Crystal & Space group & Functional & Unscreened plasma energy of free electrons [eV] & Least unscreened plasma energy over polarisations [eV] & Plasmonic quality −ε1/ε2 at 633 nm & Sunlight absorbed by an opaque piece [%] & Daylight through a 10 nm film [%] & Width of hyperbolic range [eV] \\
\hline
Pd6ScSn & P4/mmm, tetragonal & r2SCAN meta-GGA & 3.83 & 3.73 & 0.04 & 40 & 17 & 0.00 \\